[r2SCAN+rVV10] tetragonal RbAuSe2 [P4/mbm]: nearest-neighbour Au–Se distance = 2.49 Å, nearest-neighbour Rb–Se distance = 3.53 Å
[r2SCAN meta-GGA] monoclinic Zr5S8 [C2/m]: nearest-neighbour Zr–S distance = 2.53 Å
[r2SCAN meta-GGA] tetragonal LaRhCuGaSn [P4/nmm]: nearest-neighbour Rh–Ga distance = 2.44 Å, nearest-neighbour Cu–Ga distance = 2.51 Å, nearest-neighbour Rh–Sn distance = 2.67 Å, nearest-neighbour La–Cu distance = 3.25 Å
[r2SCAN meta-GGA] IrPtAl2 [P4/mmm]: nearest-neighbour Ir–Al distance = 2.62 Å, nearest-neighbour Pt–Al distance = 2.64 Å
[r2SCAN meta-GGA] hexagonal IrB3 [P6_3/mmc]: nearest-neighbour B–B distance = 1.59 Å, nearest-neighbour Ir–B distance = 2.26 Å
[r2SCAN meta-GGA] orthorhombic FeRuRh4 [Pmmm]: nearest-neighbour Rh–Rh distance = 2.62 Å, nearest-neighbour Fe–Rh distance = 2.65 Å, nearest-neighbour Ru–Rh distance = 2.66 Å
[r2SCAN meta-GGA] tetragonal MgZr2Nb [P4/mmm]: nearest-neighbour Zr–Nb distance = 2.95 Å, nearest-neighbour Mg–Zr distance = 3.12 Å
[r2SCAN+rVV10] monoclinic TcH2Br6 [C2/c]: nearest-neighbour H–Br distance = 1.45 Å, nearest-neighbour Tc–Br distance = 2.41 Å
[r2SCAN meta-GGA] monoclinic La2NiSn3 [Cm]: nearest-neighbour Ni–Sn distance = 2.54 Å, nearest-neighbour La–Sn distance = 3.22 Å
[r2SCAN meta-GGA] NbPt5Zn4 [P4/mmm]: nearest-neighbour Pt–Zn distance = 2.65 Å, nearest-neighbour Nb–Pt distance = 2.81 Å
[r2SCAN meta-GGA] Zr3RhPt2ZnAl2 [Amm2]: nearest-neighbour Rh–Al distance = 2.52 Å, nearest-neighbour Rh–Zn distance = 2.63 Å, nearest-neighbour Pt–Al distance = 2.68 Å, nearest-neighbour Zr–Pt distance = 2.80 Å
[r2SCAN+rVV10] C15H14N4O [P-1]: nearest-neighbour H–N distance = 1.01 Å, nearest-neighbour C–H distance = 1.08 Å, nearest-neighbour C–N distance = 1.16 Å, nearest-neighbour C–O distance = 1.36 Å, nearest-neighbour C–C distance = 1.38 Å
[r2SCAN meta-GGA] orthorhombic La3Mg2Pt3In [Amm2]: nearest-neighbour Mg–Pt distance = 2.73 Å, nearest-neighbour Pt–In distance = 2.83 Å, nearest-neighbour La–Pt distance = 3.11 Å
[r2SCAN meta-GGA] orthorhombic AcMg2TaN4 [Pmn2_1]: nearest-neighbour Ta–N distance = 1.94 Å, nearest-neighbour Mg–N distance = 2.08 Å, nearest-neighbour Ac–N distance = 2.48 Å
[r2SCAN meta-GGA] cubic Co4GaSe8 [F-43m]: nearest-neighbour Co–Se distance = 2.34 Å, nearest-neighbour Ga–Se distance = 2.42 Å
[r2SCAN meta-GGA] tetragonal Ti2VRh [P4/mmm]: nearest-neighbour Ti–Rh distance = 2.68 Å, nearest-neighbour Ti–V distance = 2.70 Å
[r2SCAN meta-GGA] rhombohedral Rb2Ce(BO3)2 [R-3m]: nearest-neighbour B–O distance = 1.38 Å, nearest-neighbour Ce–O distance = 2.25 Å, nearest-neighbour Rb–O distance = 2.95 Å
[r2SCAN meta-GGA] tetragonal CePuH4 [P4/mmm]: nearest-neighbour Pu–H distance = 2.33 Å, nearest-neighbour Ce–H distance = 2.38 Å
[r2SCAN meta-GGA] tetragonal La6Fe9Al4As [I4/mcm]: nearest-neighbour Fe–Fe distance = 2.44 Å, nearest-neighbour Fe–Al distance = 2.56 Å, nearest-neighbour La–Fe distance = 3.19 Å, nearest-neighbour La–As distance = 3.35 Å
[r2SCAN meta-GGA] monoclinic Ca3Ni4Ge2 [C2/m]: nearest-neighbour Ni–Ge distance = 2.37 Å, nearest-neighbour Ca–Ni distance = 2.87 Å
[r2SCAN meta-GGA] orthorhombic ZrFeCo [Imma]: nearest-neighbour Fe–Fe distance = 2.45 Å, nearest-neighbour Fe–Co distance = 2.47 Å, nearest-neighbour Zr–Fe distance = 2.85 Å
[r2SCAN meta-GGA] YScAu6 [Pmm2]: nearest-neighbour Au–Au distance = 2.88 Å, nearest-neighbour Sc–Au distance = 2.89 Å, nearest-neighbour Y–Au distance = 2.97 Å
[r2SCAN+rVV10] CuAsF5 [C2/c]: nearest-neighbour As–F distance = 1.75 Å, nearest-neighbour Cu–F distance = 1.87 Å
[r2SCAN meta-GGA] monoclinic VW3P8 [Cm]: nearest-neighbour P–P distance = 2.19 Å, nearest-neighbour V–P distance = 2.41 Å, nearest-neighbour W–P distance = 2.47 Å